DFT results

| Crystal | Symmetry | System | Method | Remark | Result |
|---|---|---|---|---|---|
| VNiGe | P-6m2 | +4.5% shear strain between [0001] and [1-100] | MS1 | - | mean density of states in a window of roughly ±0.2 eV centred on EF 0.991 states/eV per atom; average vF 1.954 10⁵ m/s |
| Sb2Ga2SSe5 | P-3m1 | +0.5% uniaxial strain along [11-20] | HSE12s | - | mean density of states in a window of roughly ±0.2 eV centred on EF 0.103 states/eV per atom |
| HfMo3C2N2 | C2/m | - | r2SCAN | - | mean density of states in a window of roughly ±0.2 eV centred on EF 0.218 states/eV per atom |
| tetragonal Lu2NiAl4Si2 | I4/mmm | - | WC | - | mean density of states in a window of roughly ±0.2 eV centred on EF 0.320 states/eV per atom |
| monoclinic Mg2TlAl2 | P2/m | - | HSEsol+SOC | doubtful | mean density of states in a window of roughly ±0.2 eV centred on EF 0.330 states/eV per atom |
| orthorhombic Li2AgSb | Amm2 | on the lattice of In2AgSb | MS-PBEl | - | mean density of states in a window of roughly ±0.2 eV centred on EF 0.290 states/eV per atom; average vF 4.810 10⁵ m/s |
| orthorhombic Ti2Ni3 | Cmcm | +3% uniaxial strain along [100] | r2SCAN | - | mean density of states in a window of roughly ±0.2 eV centred on EF 0.710 states/eV per atom; strain energy 6.842 meV per atom; stress along the uniaxial loading direction (positive for tension) 5.822 GPa |
| hexagonal W4AlGeC2 | P-6m2 | - | r2SCAN | - | mean density of states in a window of roughly ±0.2 eV centred on EF 0.535 states/eV per atom; modulus of rigidity (Hill average) 95.55 GPa; modulus of elasticity (Hill average) 251.3 GPa; c11 326.4 GPa; c12 116.3 GPa; c13 207.7 GPa |
| RhCu5 | Amm2 | - | AM05 | - | mean density of states in a window of roughly ±0.2 eV centred on EF 0.614 states/eV per atom |
| tetragonal Ti2NiZn5 | I4/mmm | - | LDA | - | mean density of states in a window of roughly ±0.2 eV centred on EF 0.701 states/eV per atom |
| orthorhombic TaNb | Pmm2 | - | r2SCAN | - | mean density of states in a window of roughly ±0.2 eV centred on EF 1.383 states/eV per atom; modulus of rigidity (Hill average) 46.02 GPa; modulus of elasticity (Hill average) 127.6 GPa; Poisson's ratio (Hill) 0.387; longitudinal acoustic velocity (polycrystalline average) 4.445 km s⁻¹; polycrystalline shear wave velocity 1.910 km s⁻¹ |
| orthorhombic Ag2GeSiTe4 | Fmm2 | -1% uniaxial strain along [001] | PBEsol | - | mean density of states in a window of roughly ±0.2 eV centred on EF 0.062 states/eV per atom; strain energy 0.221 meV per atom; stress along the uniaxial loading direction (positive for tension) -0.215 GPa |